Calculations on a C atom (bonded to 3 H and C) of intact adsorbed HexSH on (2×2)-O/Ru(0001) (0.25 ML, hcp hollow) (surface coverage 0.99 nm⁻²) with r2SCAN+rVV10 yield a shortest C-H bond distance of 1.09 Å, a maximum C–H bond length of 1.12 Å, a bonded C–C distance of 1.52 Å and a vertical offset Δz from the highest non-H atom of the pre-adsorption surface of 1.8 Å.
With r2SCAN+rVV10, we obtain for a C atom (in C4H10AlO; bonded to 3 H and Al) of the adsorbed product of the step O-H* + AlMe2(OiPr) → O-AlMe(OiPr)* + CH4 on surface-hydroxylated (0001) α-Al2O3 (areal density of bridging OH = 15.3 nm⁻²) (surface coverage 0.73 nm⁻²) (remark: the product may have lower forms) a shortest C-H bond distance of 1.09 Å, a maximum C–H bond length of 1.10 Å, an interatomic distance between bonded C and Al atoms of 1.97 Å and a vertical offset Δz from the highest non-H atom of the pre-adsorption surface of 2.8 Å.